Relaxed structures from a DFT study of interstitial H in amorphous In-Sn oxide (In:Sn = 5:1)

They can include metastable forms and reference structures, such as a clean host or a free molecule. Learned potentials proposed many of the starting structures, and made any amorphous part.

A periodic cell (HIn50O95Sn10, charge -1), relaxed in r2SCAN:
156
Lattice="12.6613 0 0 0 12.6613 0 0 0 12.6613" pbc="T T T"
In 0.035 8.481 0.059
O 3.969 10.938 0.118
In 10.368 6.039 0.226
O 3.929 3.733 0.264
In 4.308 5.792 0.347
O 2.056 8.924 0.49
O 10.678 8.16 0.554
In 11.378 12.294 0.611
In 6.979 8.094 0.684
O 7.607 10.387 0.679
In 1.839 11.195 0.748
In 9.35 2.129 0.82
Sn 0.748 4.937 0.834
O 12.473 10.535 0.858
O 0.85 0.521 1.016
O 2.379 6.049 1.135
O 4.965 8.538 1.062
In 7.184 4.774 1.326
O 8.575 6.407 1.378
O 8.021 0.458 1.514
O 10.013 10.666 1.817
O 11.703 5.254 1.92
O 10.846 1.095 2.075
O 1.432 3.496 2.096
In 6.07 1.049 2.224
In 3.461 2.944 2.194
O 8.743 3.495 2.232
O 5.475 5.819 2.167
In 4.53 10.309 2.247
O 5.76 3.132 2.305
In 2.184 7.75 2.349
O 0.132 8.107 2.347
Sn 8.183 11.231 2.431
O 3.972 0.96 2.5
In 0.211 1.881 2.458
O 2.54 10.973 2.643
O 7.274 8.504 2.821
In 11.606 9.772 2.793
O 6.193 11.529 2.751
In 8.83 7.193 3.379
O 3.747 8.513 3.433
In 5.605 7.464 3.627
In 10.114 3.847 3.682
O 1.468 6.217 3.703
In 12.077 6.654 3.82
H 9.009 11.858 3.872
O 1.414 1.342 4.046
In 5.604 4.385 3.951
O 10.519 8.379 3.961
O 11.949 11.441 4.021
In 2.907 12.546 4.019
O 7.272 5.793 4.131
O 6.985 0.947 4.181
O 11.582 2.452 4.188
O 3.439 3.636 4.245
O 10.165 5.779 4.266
In 10.742 0.441 4.365
O 4.404 10.835 4.47
O 4.481 6.009 4.653
Sn 2.54 5.375 5.119
In 5.981 11.975 5.085
O 0.871 9.229 5.165
In 3.051 9.448 5.267
O 8.964 3.457 5.454
O 7.592 10.619 5.467
O 6.002 3.198 5.598
O 4.218 0.583 5.697
In 0.558 2.292 5.672
O 5.711 8.175 5.74
O 1.992 11.565 5.689
Sn 7.566 1.933 5.819
O 9.382 0.823 5.877
O 0.896 4.407 5.87
O 8.533 7.597 5.896
Sn 0.083 10.958 5.9
In 8.15 5.418 5.986
O 12.114 6.935 5.967
O 2.752 7.363 6.1
In 3.989 2.678 6.16
In 10.505 8.207 6.16
O 12.2 0.253 6.272
O 10.818 10.344 6.487
Sn 7.274 9.018 6.618
In 4.772 6.518 6.716
O 3.486 4.782 6.83
O 6.836 0.251 6.853
In 8.857 11.719 6.909
In 0.954 7.97 6.973
O 2.15 1.907 7.109
O 6.475 5.403 7.278
O 3.501 10.07 7.268
In 3.257 12.228 7.315
O 11.949 2.754 7.368
O 9.575 5.272 7.511
In 9.912 3.174 7.603
O 7.793 2.766 7.7
In 0.513 4.602 7.922
O 0.352 9.83 7.867
O 8.711 9.8 7.852
O 4.706 2.529 8.139
O 6.248 9.885 8.155
In 12.651 0.78 8.275
O 10.715 7.749 8.37
Sn 6.226 3.828 8.56
O 4.417 7.363 8.593
O 1.169 6.723 8.666
In 10.927 9.886 8.743
O 1.726 12.332 8.67
O 8.767 0.029 8.765
Sn 4.449 9.383 8.847
In 6.634 0.369 8.968
O 7.59 7.6 8.968
In 2.782 2.367 9.119
Sn 9.222 6.408 9.114
O 4.614 12.247 9.112
O 2.04 4.261 9.322
O 11.659 11.86 9.328
O 11.752 4.928 9.384
In 3.097 5.962 9.517
O 10.075 2.525 9.601
O 7.804 4.97 9.742
O 0.629 2.053 9.788
O 5.033 4.893 9.834
Sn 7.602 9.559 9.84
In 1.095 10.663 9.788
O 6.522 2.31 10.02
In 12.165 6.929 10.033
O 3.014 9.797 10.162
In 10.098 0.308 10.349
In 6.119 6.678 10.31
O 9.563 9.882 10.256
O 6.932 11.415 10.444
O 5.579 8.863 10.512
O 12.558 9.004 10.609
In 8.407 3.276 10.828
In 11.672 3.33 10.775
O 10.167 6.597 10.823
O 3.321 1.653 11.029
In 4.017 12.266 11.155
O 3.67 6.873 11.306
O 1.753 11.957 11.42
O 8.674 1.343 11.648
O 7.955 8.423 11.577
O 11.563 1.166 11.746
In 1.13 1.362 11.729
In 5.255 2.606 11.771
In 3.836 8.913 11.949
O 9.774 11.728 12.069
O 0.546 3.447 12.194
O 10.063 3.914 12.207
O 12.613 6.347 12.154
In 7.503 12.291 12.228
O 6.283 6.259 12.347
In 9.545 9.652 12.366
O 5.603 0.633 12.473
O 7.099 3.406 12.485

A periodic cell (HIn50O95Sn10, charge -1), relaxed in HSE06:
156
Lattice="12.6613 0 0 0 12.6613 0 0 0 12.6613" pbc="T T T"
In 0.043 8.504 0.043
O 3.944 10.946 0.081
In 10.391 6.059 0.225
O 3.953 3.739 0.274
In 4.313 5.792 0.356
O 10.688 8.195 0.534
O 2.054 8.924 0.502
In 11.363 12.296 0.595
In 6.96 8.109 0.686
O 7.633 10.399 0.686
In 1.833 11.212 0.728
In 9.378 2.133 0.833
Sn 0.765 4.95 0.802
O 12.486 10.554 0.832
O 0.863 0.539 0.986
O 4.962 8.58 1.054
O 2.388 6.046 1.153
In 7.197 4.775 1.332
O 8.598 6.385 1.363
O 8.012 0.475 1.52
O 10.05 10.778 1.773
O 11.743 5.31 1.858
O 10.884 1.128 2.044
O 1.432 3.494 2.062
In 3.462 2.964 2.192
O 8.755 3.491 2.231
O 5.492 5.814 2.167
In 4.51 10.331 2.234
In 6.056 1.05 2.257
O 5.771 3.131 2.315
In 0.223 1.886 2.432
In 2.165 7.754 2.353
O 0.126 8.146 2.368
Sn 8.17 11.262 2.405
O 3.961 0.999 2.536
O 2.554 11.025 2.613
O 6.148 11.552 2.696
O 7.251 8.433 2.808
In 11.549 9.781 2.758
In 8.819 7.149 3.36
O 3.734 8.517 3.428
In 5.581 7.463 3.625
In 10.075 3.811 3.722
O 1.459 6.222 3.713
In 12.07 6.667 3.789
O 10.471 8.376 3.926
In 5.609 4.382 3.95
H 8.796 11.484 3.969
In 2.893 12.554 4.028
O 1.357 1.316 4.056
O 7.297 5.75 4.146
O 11.918 11.391 4.061
O 6.967 0.932 4.2
O 11.591 2.467 4.196
O 3.427 3.64 4.242
O 10.19 5.756 4.212
In 10.889 0.46 4.487
O 4.392 10.841 4.47
O 4.486 6.001 4.641
Sn 2.543 5.378 5.111
In 5.96 11.979 5.09
O 0.922 9.226 5.195
In 3.071 9.442 5.279
O 8.969 3.435 5.487
O 6.011 3.183 5.578
O 7.507 10.618 5.558
O 4.2 0.585 5.714
In 0.591 2.338 5.677
O 1.991 11.567 5.698
O 9.34 0.725 5.789
Sn 7.567 1.92 5.828
O 5.723 8.137 5.756
O 0.906 4.43 5.902
O 12.094 6.978 5.922
O 8.527 7.586 5.934
Sn 0.103 10.921 5.926
In 8.132 5.408 6.01
O 2.752 7.344 6.098
In 10.487 8.218 6.134
In 4.008 2.684 6.166
O 12.22 0.228 6.281
O 10.836 10.312 6.502
In 4.766 6.493 6.713
Sn 7.261 8.992 6.65
O 3.5 4.769 6.793
O 6.818 0.278 6.869
In 8.802 11.713 6.933
In 0.946 7.939 6.96
O 2.156 1.94 7.116
O 6.466 5.387 7.282
O 3.552 10.073 7.266
In 3.264 12.209 7.319
O 11.938 2.74 7.355
O 9.566 5.285 7.519
In 9.918 3.216 7.644
O 7.803 2.783 7.695
O 0.363 9.807 7.865
O 8.702 9.8 7.856
In 0.542 4.577 7.954
O 4.716 2.568 8.143
O 6.246 9.836 8.195
In 0.002 0.778 8.275
O 10.718 7.743 8.371
Sn 6.244 3.835 8.579
O 4.387 7.346 8.575
O 1.715 12.306 8.64
O 1.164 6.71 8.659
In 10.927 9.881 8.735
O 8.748 0.049 8.765
Sn 4.444 9.336 8.85
In 6.626 0.382 8.983
O 7.604 7.593 9.003
In 2.807 2.377 9.118
Sn 9.237 6.423 9.119
O 4.61 12.302 9.123
O 2.086 4.27 9.313
O 11.633 11.874 9.29
O 11.773 4.912 9.387
In 3.103 5.976 9.549
O 10.07 2.537 9.614
O 7.832 4.967 9.741
O 0.646 2.06 9.769
O 5.06 4.925 9.831
In 1.107 10.65 9.774
Sn 7.6 9.557 9.855
O 6.528 2.321 10.026
In 12.174 6.929 10.026
O 3.013 9.77 10.143
O 9.565 9.847 10.244
In 10.094 0.323 10.334
In 6.148 6.674 10.33
O 6.949 11.412 10.447
O 5.564 8.827 10.516
O 12.574 9.008 10.597
In 11.666 3.329 10.785
O 10.187 6.578 10.818
In 8.413 3.291 10.854
O 3.32 1.667 11.025
In 4.009 12.288 11.151
O 3.639 6.871 11.334
O 1.752 11.961 11.392
O 7.945 8.454 11.598
O 11.574 1.155 11.715
In 1.125 1.361 11.705
O 8.683 1.365 11.673
In 5.265 2.603 11.784
In 3.822 8.915 11.95
O 9.765 11.741 12.025
O 12.649 6.382 12.127
O 0.553 3.464 12.171
O 10.072 3.915 12.212
In 7.51 12.309 12.224
O 5.607 0.634 12.445
O 6.272 6.289 12.36
In 9.547 9.675 12.35
O 7.077 3.453 12.468

A periodic cell (HIn50O95Sn10, charge -1), relaxed in r2SCAN:
156
Lattice="12.6613 0 0 0 12.6613 0 0 0 12.6613" pbc="T T T"
In 12.657 8.501 0.121
O 3.93 10.911 0.095
O 3.962 3.735 0.237
In 10.354 6.035 0.226
In 4.297 5.802 0.34
O 2.019 8.933 0.505
In 6.989 8.067 0.657
O 10.625 8.226 0.659
O 7.859 10.269 0.702
In 11.364 12.413 0.656
In 9.205 2.202 0.827
Sn 0.737 4.953 0.844
In 1.789 11.198 0.769
O 12.382 10.559 0.899
O 0.829 0.543 1.05
O 4.954 8.492 1.01
O 2.358 6.084 1.106
In 7.166 4.775 1.328
O 8.569 6.408 1.347
O 8.007 0.433 1.534
O 10.879 1.414 1.947
O 11.693 5.257 1.938
O 1.476 3.556 2.109
In 5.992 0.978 2.182
In 3.484 2.952 2.178
O 5.444 5.764 2.159
In 4.469 10.259 2.212
O 5.744 3.075 2.296
O 8.697 3.546 2.294
O 3.888 0.945 2.448
In 2.15 7.746 2.371
O 0.109 8.16 2.389
O 10.196 11.486 2.388
In 0.264 1.956 2.491
Sn 8.11 11.188 2.454
O 6.076 11.521 2.477
O 2.493 10.937 2.654
O 7.201 8.403 2.789
In 11.607 9.885 2.85
In 8.804 7.177 3.367
O 3.735 8.485 3.427
In 5.572 7.411 3.625
In 10.173 3.807 3.669
O 1.444 6.196 3.708
In 12.05 6.671 3.803
In 5.609 4.336 3.949
O 10.475 8.43 3.915
In 10.691 0.321 3.998
H 8.294 10.624 4.041
In 2.892 12.527 4.009
O 6.958 0.821 4.134
O 1.448 1.367 4.078
O 7.261 5.745 4.116
O 12.153 11.483 4.101
O 11.587 2.37 4.217
O 3.453 3.603 4.248
O 10.144 5.763 4.249
O 4.422 10.808 4.424
O 4.465 5.96 4.645
Sn 2.518 5.325 5.119
In 5.942 11.947 5.145
O 0.905 9.231 5.219
In 3.072 9.435 5.277
O 9.021 3.386 5.451
O 9.357 0.596 5.559
O 6.04 3.115 5.559
O 7.496 10.574 5.59
O 4.23 0.556 5.699
Sn 7.621 1.86 5.745
In 0.513 2.19 5.733
O 2.044 11.56 5.713
O 5.692 8.129 5.752
O 0.895 4.349 5.894
In 8.185 5.366 5.944
O 12.084 6.949 5.935
O 8.528 7.561 5.854
Sn 0.136 10.977 5.974
O 2.748 7.317 6.105
In 10.481 8.218 6.133
In 4.005 2.644 6.153
O 12.267 0.227 6.439
O 10.836 10.333 6.477
In 4.768 6.464 6.706
Sn 7.255 8.921 6.671
O 6.88 0.25 6.849
O 3.495 4.736 6.828
In 8.905 11.666 6.867
In 0.945 7.938 6.963
O 2.191 1.862 7.14
O 6.496 5.356 7.229
O 3.54 10.076 7.258
In 3.258 12.242 7.346
O 11.95 2.754 7.423
O 9.584 5.268 7.499
In 9.924 3.185 7.63
O 7.825 2.719 7.664
O 8.729 9.737 7.818
In 0.502 4.567 7.949
O 0.362 9.797 7.899
O 4.744 2.503 8.131
O 6.242 9.874 8.17
In 0.025 0.752 8.386
O 10.726 7.728 8.364
Sn 6.262 3.804 8.528
O 4.434 7.343 8.577
O 8.829 0.005 8.715
O 1.155 6.707 8.67
In 10.939 9.858 8.709
O 1.767 12.296 8.744
Sn 4.428 9.362 8.847
O 7.577 7.579 8.906
In 6.679 0.359 8.959
In 2.827 2.377 9.126
Sn 9.232 6.402 9.108
O 4.652 12.236 9.127
O 2.052 4.258 9.331
O 11.739 4.923 9.428
O 11.694 11.789 9.386
In 3.109 5.952 9.492
O 10.081 2.498 9.61
O 7.834 4.955 9.733
O 0.68 2.08 9.812
O 5.061 4.88 9.795
Sn 7.566 9.552 9.802
In 1.067 10.642 9.835
O 6.558 2.307 10.016
In 12.169 6.925 10.051
O 2.967 9.733 10.145
O 9.526 9.946 10.175
In 6.119 6.67 10.299
In 10.109 0.225 10.364
O 5.557 8.857 10.507
O 6.98 11.415 10.457
O 12.501 8.993 10.665
In 8.429 3.241 10.804
In 11.666 3.293 10.802
O 10.149 6.676 10.838
O 3.343 1.645 11.039
In 4.022 12.259 11.162
O 3.67 6.855 11.284
O 7.922 8.39 11.502
O 1.739 11.951 11.454
O 8.705 1.287 11.643
O 11.609 1.127 11.665
In 1.157 1.363 11.748
In 5.293 2.587 11.776
In 3.789 8.894 11.938
O 9.827 11.652 12.138
O 0.537 3.448 12.225
O 10.045 3.928 12.196
O 12.553 6.37 12.198
In 9.598 9.556 12.185
O 6.291 6.216 12.333
In 7.55 12.244 12.26
O 5.632 0.606 12.448
O 7.176 3.335 12.528

A periodic cell (HIn50O95Sn10, charge -1), relaxed in HSE06:
156
Lattice="12.6613 0 0 0 12.6613 0 0 0 12.6613" pbc="T T T"
In 0.003 8.505 0.112
O 3.905 10.917 0.067
O 3.993 3.729 0.249
In 10.377 6.036 0.222
In 4.304 5.79 0.341
O 2.016 8.933 0.516
O 10.64 8.232 0.618
In 11.367 12.408 0.646
In 6.975 8.071 0.664
O 7.872 10.296 0.711
In 9.235 2.199 0.825
Sn 0.754 4.954 0.808
In 1.78 11.201 0.758
O 12.379 10.564 0.914
O 0.824 0.55 1.031
O 4.96 8.539 1.006
O 2.372 6.067 1.124
In 7.179 4.769 1.332
O 8.589 6.383 1.338
O 7.993 0.45 1.536
O 10.895 1.397 1.934
O 11.732 5.3 1.875
O 1.473 3.531 2.06
In 5.998 0.996 2.23
In 3.486 2.966 2.184
O 5.465 5.768 2.154
In 4.461 10.287 2.2
O 5.756 3.085 2.314
O 8.716 3.529 2.284
In 2.142 7.736 2.373
O 0.111 8.177 2.404
Sn 8.099 11.223 2.445
O 6.068 11.538 2.447
O 10.185 11.498 2.4
O 3.904 0.98 2.493
In 0.264 1.949 2.485
O 2.516 10.994 2.63
O 7.2 8.353 2.781
In 11.58 9.882 2.845
In 8.804 7.138 3.353
O 3.723 8.5 3.417
In 5.554 7.418 3.617
In 10.127 3.773 3.716
O 1.44 6.192 3.713
In 12.051 6.67 3.777
O 10.446 8.421 3.894
In 10.694 0.305 4.011
In 5.611 4.344 3.957
H 8.28 10.619 4.002
In 2.889 12.544 4.022
O 1.419 1.359 4.083
O 7.283 5.719 4.134
O 12.119 11.448 4.129
O 6.95 0.811 4.165
O 11.567 2.353 4.21
O 3.45 3.614 4.242
O 10.176 5.742 4.198
O 4.424 10.821 4.424
O 4.468 5.966 4.632
Sn 2.517 5.323 5.113
O 0.936 9.245 5.245
In 5.927 11.956 5.177
In 3.079 9.448 5.279
O 6.032 3.102 5.546
O 8.996 3.387 5.474
O 9.343 0.581 5.555
O 7.475 10.595 5.612
O 4.22 0.56 5.724
In 0.504 2.188 5.74
O 2.044 11.568 5.717
Sn 7.608 1.859 5.77
O 5.713 8.109 5.752
O 0.906 4.342 5.909
O 12.078 6.986 5.899
O 8.53 7.561 5.886
In 8.156 5.372 5.977
Sn 0.143 10.968 5.988
O 2.744 7.312 6.09
In 10.476 8.227 6.114
In 4.005 2.654 6.163
O 12.285 0.216 6.449
O 10.841 10.318 6.493
In 4.757 6.461 6.696
Sn 7.255 8.937 6.658
O 3.503 4.736 6.792
O 6.873 0.265 6.872
In 8.89 11.673 6.881
In 0.943 7.924 6.952
O 2.191 1.874 7.15
O 6.475 5.348 7.236
O 3.58 10.083 7.253
O 11.933 2.751 7.415
In 3.258 12.232 7.354
O 9.571 5.268 7.508
O 7.82 2.738 7.668
In 9.919 3.198 7.654
O 8.711 9.748 7.818
O 0.362 9.784 7.898
In 0.518 4.543 7.957
O 4.737 2.55 8.139
O 6.239 9.822 8.186
In 0.036 0.734 8.389
O 10.723 7.723 8.364
Sn 6.265 3.814 8.549
O 4.389 7.333 8.554
O 8.82 0.008 8.726
O 1.151 6.701 8.66
In 10.941 9.851 8.705
O 1.763 12.268 8.734
Sn 4.424 9.323 8.842
In 6.681 0.357 8.982
O 7.598 7.565 8.953
In 2.834 2.382 9.128
Sn 9.246 6.403 9.112
O 4.654 12.281 9.138
O 2.083 4.264 9.308
O 11.763 4.911 9.423
O 11.677 11.791 9.372
In 3.107 5.964 9.519
O 10.07 2.506 9.619
O 7.851 4.943 9.731
O 0.682 2.073 9.798
O 5.079 4.917 9.796
Sn 7.569 9.54 9.805
In 1.074 10.623 9.828
O 6.554 2.311 10.021
In 12.179 6.92 10.043
O 2.98 9.727 10.134
O 9.53 9.901 10.169
In 6.148 6.665 10.315
In 10.106 0.227 10.364
O 5.547 8.819 10.498
O 7.002 11.399 10.457
O 12.527 8.988 10.661
In 8.427 3.242 10.818
In 11.66 3.293 10.796
O 10.167 6.642 10.831
O 3.329 1.649 11.038
In 4.005 12.27 11.154
O 3.636 6.853 11.312
O 1.72 11.947 11.445
O 7.909 8.419 11.528
O 11.606 1.124 11.655
O 8.705 1.286 11.658
In 1.143 1.36 11.733
In 5.303 2.57 11.79
In 3.784 8.895 11.938
O 9.838 11.651 12.125
O 0.543 3.461 12.188
O 10.05 3.918 12.194
O 12.593 6.389 12.167
In 9.587 9.567 12.186
O 6.282 6.237 12.342
In 7.538 12.25 12.262
O 5.626 0.595 12.42
O 7.166 3.356 12.52
